cubic ZrCaO₃, niobium substitutional on zirconium, 12.5% Nb by hybrid DFT (HSE06) → theoretical largest eigenvalue gap in the neighborhood of the Fermi level 4.141 eV, theoretical highest occupied to lowest unoccupied eigenvalue gap 0.000 eV
fcc Co, (111) surface, 6.0 Å film by DFT-PBEsol → magnetic moment per atom 1.73 μB/atom
Zn₃CdO₄ (P3m1, #156), (112̄0) surface, 6.7 Å film by PET-OMAD-S (machine-learned potential) → surface energy 0.85 J m⁻²
PdFe (P6₃/mmc, #194), (101̄0) surface, 6.9 Å film by DFT-PBEsol → magnetic moment per atom 1.65 μB/atom